DFT results

Q: What does DD-PBE0 on HSE06 geometries give for a pair made of a substitutional calcium impurity at the gallium site and a substitutional cadmium impurity at the gallium site in wurtzite gallium nitride (charge -1, spin 1/2, about Cs symmetry, nucleus: Ga with 4 N at 1.94 to 1.96 Å, 3.34 Å from the atom with the most spin)?
A: The quadrupole coupling eQVzz/h of ⁶⁹Ga is 3.99 MHz and the net spin on the atom (in its Voronoi cell) is -0.002 electrons.